DFT results

amorphous Si3N4 with 4.3 NH2 and 4.3 NH per nm² versus amorphous SiO2 with 4.1 OH per nm², initial uptake of bis(2,4-dimethylpentadienyl)ruthenium with no inhibitor, precursor at 10 Pa / transition-state theory on ωB97M-V//r2SCAN+rVV10 (no better than guessing on published processes) (remark: r2SCAN+rVV10 missed its lab check on sticking probabilities; first steps on ideal surfaces, not a film's selectivity; one patch of a glass that a learned potential made; the limits are for a further step that takes 1 s or no time; the slab has a lower form; this approach missed its lab check on selectivity; uptake on Si3N4 may be too high; uptake on SiO2 is rough) / lower end of the estimated range of log10 of the Si3N4 versus SiO2 uptake-rate ratio at 150 °C -13.0 / upper bound on log10(r_Si3N4/r_SiO2) at 150 °C -4.0